- amorphous InGaZnO4 (a-InGaZnO4), O atom (bonded to 1 In, 1 Ga and 1 Zn; 3.09 Å from the defect) at an O vacancy (charge 0; the missing O was bonded to 2 In and 2 Ga; nearest metals In at 1.6 Å, Ga at 2.0 Å, Ga at 2.4 Å, In at 2.6 Å and Zn at 2.9 Å): r²SCAN (remark: such values missed their lab check; a learned potential made the glass) quadrupole coupling C_Q of ¹⁷O 4.11 MHz, field-gradient asymmetry η 0.65